Crystal & Symmetry & Theory & Remark & Top optical phonon [cm⁻¹] \\
\hline
NbPt$_{3}$S$_{3}$Se$_{5}$ & P3m1 & r2SCAN+D3(BJ) & without LO-TO splitting & 331 \\
Rb$_{2}$Pb$_{2}$PAs & P3m1 & GGA-PBEsol & without LO-TO splitting & 259 \\
FrRb2TaTe4 & I-42m & PET-MAD-S 1.6 (machine-learned potential) & without LO-TO splitting & 212 \\
Hf$_{2}$Fe$_{3}$Ni$_{4}$ & C2/m & PET-OMat-S (machine-learned potential) & without LO-TO splitting & 348 \\
IrCo$_{2}$PtAl$_{4}$ & R$\bar{3}$m & MACE-MPA-0 (machine-learned potential) & without LO-TO splitting & 318 \\
HfZr$_{2}$C$_{2}$ & P3m1 & PET-OMat-S (machine-learned potential) & without LO-TO splitting & 606 \\
CdAlSbSe & R3m & vdW-DF-cx & without LO-TO splitting & 338 \\
Cs$_{2}$GeCl$_{3}$Br & I4mm & MACE-MPA-0 (machine-learned potential) & without LO-TO splitting & 176 \\
Cd3Mg5S4Se4 & P3m1 & MACE-MPA-0 (machine-learned potential) & without LO-TO splitting & 363 \\
Hf8W & I4/mmm & PET-OMAD-S (machine-learned potential) & without LO-TO splitting & 128 \\
NaCuHgSnTe$_{4}$ & I$\bar{4}$ & SevenNet-0 (machine-learned potential) & without LO-TO splitting & 158 \\
BiSbOSe$_{2}$ & Cmc2$_{1}$ & MACE-MPA-0+D3(BJ) (machine-learned potential) & without LO-TO splitting & 383 \\